Simulation summary

Q: What does PBE give for In4SSeTe2 [Cm]?
A: The energy of formation is -0.35 eV/atom.

Q: What does SevenNet-0 (machine-learned potential) give for O3TeTi4 [P-6m2]?
A: The energy of formation is -1.75 eV/atom.

Task: estimate the MACE-MPA-0 (machine-learned potential) result for As2Ga5InN8 [P-42m].
Answer: energy of formation 0.00 eV/atom

Q: What does SevenNet-0 (machine-learned potential) give for NbO6Pb2Sc [Pmm2]?
A: The energy of formation is -2.29 eV/atom.

Q: What does r2SCAN+rVV10 give for ordered In0.4Ga0.6P [R3m] (remark: doubtful: it includes the strain energy of another functional's geometry)?
A: The energy of formation is -0.41 eV/atom.

Q: What does SevenNet-0 (machine-learned potential) give for SSe3TiW [P3m1] (remark: doubtful: it includes the strain energy of another functional's geometry)?
A: The energy of formation is -0.87 eV/atom.

Task: estimate the PBE result for Ba2FeTaO6 [P4/mmm].
Answer: energy of formation -2.59 eV/atom

Task: estimate the PBE result for Ge4Mn3Ni9 [P4/mmm].
Answer: energy of formation -0.21 eV/atom

Task: estimate the RPBE result for Al2Ga2InSb5 [R3m] (remark: doubtful: it includes the strain energy of another functional's geometry).
Answer: energy of formation -0.15 eV/atom

Task: estimate the rev-vdW-DF2 result for GePd2Pt2Si3 [Pm] (remark: doubtful: it includes the strain energy of another functional's geometry).
Answer: energy of formation -0.51 eV/atom

Q: What does MACE-MPA-0 (machine-learned potential) give for Hf2O5Rb2 [P4/mmm]?
A: The energy of formation is -2.91 eV/atom.

Q: What does optB88-vdW give for Ge7SiSn4 [P3m1] (remark: doubtful: it includes the strain energy of another functional's geometry)?
A: The energy of formation is 0.13 eV/atom.

Q: What does MACE-MPA-0 (machine-learned potential) give for O7Sn2Ta2 [Fd-3m]?
A: The energy of formation is -2.40 eV/atom.

Task: estimate the LDA result for ordered Ga0.5In0.5N [R-3m] (remark: doubtful: it includes the strain energy of another functional's geometry).
Answer: energy of formation -0.11 eV/atom

Q: What does LAK give for CoNiPt2 [P3m1] (remark: doubtful: it includes the strain energy of another functional's geometry)?
A: The energy of formation is -0.07 eV/atom.

Q: What does r2SCAN+rVV10 give for GeSe [P63/mmc] (remark: doubtful: it includes the strain energy of another functional's geometry)?
A: The energy of formation is -0.06 eV/atom.
Experiment gives GeSe (Pnma) a formation enthalpy of -50.3 kJ/mol (298.15 K, fluorine combustion calorimetry).

Q: What does TPSS give for CrP8Ta [C2] (remark: doubtful: it includes the strain energy of another functional's geometry)?
A: The energy of formation is -0.26 eV/atom.

Task: estimate the PBE result for Zr5Nb [Pmmm].
Answer: energy of formation 0.11 eV/atom

Task: estimate the PBE+D3(BJ) result for HfPtS2Se2 [C2/m].
Answer: energy of formation -0.90 eV/atom

Task: estimate the PBE result for FeO6RbZr2 [Amm2] (remark: not the ground state; doubtful: it includes the strain energy of another functional's geometry).
Answer: energy of formation -2.38 eV/atom

Q: What does r²SCAN give for GaSi [P63mc]?
A: The energy of formation is 0.31 eV/atom.

Task: estimate the PBEsol result for Ag2H2Pt [Immm].
Answer: energy of formation 0.08 eV/atom

Q: What does PBEsol+SOC give for BiCsMg [P4/nmm]?
A: The energy of formation is -0.51 eV/atom.

Task: estimate the MACE-MPA-0 (machine-learned potential) result for Cl4La3O4Y [I4mm].
Answer: energy of formation -3.29 eV/atom